| crystal | space group | theory | formation energy [eV/atom] |
|---|---|---|---|
| Ba$_8$PdPtAu$_2$ | P2/m, monoclinic | r²SCAN | -0.58 |
| Sc$_4$ZrPt$_5$ | P4/mmm, tetragonal | r²SCAN | -1.24 |
| FrGaS$_2$ | C2/c, monoclinic | r2SCAN+rVV10 | -1.23 |
| CaPb$_2$SnCl$_8$ | P2/m, monoclinic | r2SCAN+rVV10 | -1.68 |